First-principles data

We ran LDA on the Cd_Cu defect in tetragonal Cu2ZnGeTe4 (space group I-42m) (1-in-8 replacement) (remark: doubtful: it includes the strain energy of another functional's geometry) and found that its substitution energy is -0.03 eV.
When Se substituting for Cl in Ac2O2BrCl (space group P4mm) (1 in 4) is calculated with r²SCAN+D3(BJ)-ATM (remark: doubtful: it includes the strain energy of another functional's geometry), the substitution energy is 3.24 eV.
When the Cd_Al defect (next to 4 As) in orthorhombic ordered AlP0.25As0.75 (space group Pmm2) (1-in-16 replacement) is calculated with SevenNet-l3i5 (machine-learned potential), the substitution energy is 0.91 eV.
We ran PBEsol on the P_Sn defect in trigonal ordered Ge0.875Sn0.125 (space group P3m1) (1-in-4 replacement) and found that its substitution energy is 0.14 eV.